First-principles data

FeAl (Pm-3m), fully relaxed (110)[001] shear deformation by DFT-r2SCAN (remark: a lower, probably false magnetic state was set aside; run without spin, though a magnetic state lies lower at the highest stress; past the first instability in r2SCAN) => shortest interatomic distance d(Fe–Al) at the highest stress for pairs that were neighbours before straining 2.32 Å, longest Fe-Al distance at maximum stress among pairs that are neighbours in the undeformed lattice 2.91 Å, minimum Fe–Fe distance at maximum stress among atoms that are neighbors in the unstrained crystal 2.76 Å, length of the longest original Fe–Fe bond at the stress maximum 3.00 Å, minimum Al–Al distance at maximum stress among atoms that are neighbors in the unstrained crystal 2.76 Å, length of the longest original Al–Al bond at the stress maximum 3.00 Å